Computed values

According to r²SCAN+rVV10, the band of the bend of OH bonded to Si (mixed with the Si-O stretch of OH bonded to Si; the 4th highest in wavenumber of 4 such; one mode per cell) at the reacting site after the step O-Ru(C5H5)* + HCOOH → O-Ru(O2CH)* + CpH (earlier: RuCp2 binds at O-H and loses Cp as CpH) on low-cristobalite SiO2(101) (single-silanol coverage: 4.9 nm⁻²) (1.6 nm² per periodic cell) (remark: such values missed their lab check in r2SCAN+rVV10; the product may have lower forms) has a harmonic vibrational frequency of 873 cm⁻¹.
According to r²SCAN+rVV10, the band of the bend of SiH bonded to Ge and two Si (2 modes per cell) beside the reacting site before the step AsH3(g) → AsH2* + H* (at two bonded surface atoms (bare Ge and bare Ge)) on otherwise H-terminated Si(110) (1.3 nm² per periodic cell) has an intensity-weighted mean harmonic frequency of 614 cm⁻¹ and a harmonic frequency with H replaced by D of 454 cm⁻¹.
At the rev-vdW-DF2 level, the band of the Si-N stretch of NH2 bonded to Si (the lower in wavenumber of 2 such; one mode per cell) at the reacting site after the step N-HfCl(NH2)2* + NH3 → N-Hf(NH2)3* + HCl (earlier: HfCl4 binds at N-H and loses Cl as HCl, then NH3 replaces the grafted group's Cl with NH2, releasing HCl (twice)) on β-Si3N4(0001) with 6.0 NH2/nm² and 6.0 NH/nm² (1.5 nm² per periodic cell) (remark: such values missed their lab check in r2SCAN+rVV10; the product may have lower forms; less sure, as it couples to atoms that were held) shows a harmonic vibrational frequency of 782 cm⁻¹.
At the r2SCAN level, B on Ga's site next to interstitial N in wurtzite GaN (P63mc) (charge +1, Cs symmetry, local vibrational mode: the 5th highest of 8, in a phonon gap) (remark: its lab check passed, but had no case like this) shows a harmonic frequency of 478 cm⁻¹, a harmonic vibrational frequency with the defect's ¹⁴N replaced by ¹⁵N of 475 cm⁻¹ and a harmonic local-mode frequency with boron-10 substituted for the defect's boron-11 atom of 480 cm⁻¹.
At the r²SCAN+rVV10 level, the band of the O-H stretch of OH bonded to two Zn (one mode per cell) at the reacting site before the step O-H* + HfCl4 → O-HfCl3* + HCl on amorphous InGaZnO4 with a surface OH density of 6.9 nm⁻² (1.2 nm² per periodic cell) (remark: such values missed their lab check in r2SCAN+rVV10; one small patch, and a learned potential made the glass) shows a harmonic vibrational frequency of 3762 cm⁻¹, an anharmonic vibrational frequency in the Morse approximation of 3573 cm⁻¹ and a harmonic frequency with H replaced by D of 2739 cm⁻¹.